Simulation summary

zircon-type HfSiO4
functional: r²SCAN
minimum coincidence cell area A_min on Si(111) (misfit ≤ 2%): 64 Å²
lattice mismatch strain with Si(111) at the best simple match: 17.0 %

tetragonal Hf3GeO8 [I-42m, #121]
functional: r²SCAN
minimum coincidence cell area A_min on Si(111) (misfit ≤ 2%): 205 Å²
lattice mismatch strain with Si(111) at the best simple match: 9.2 %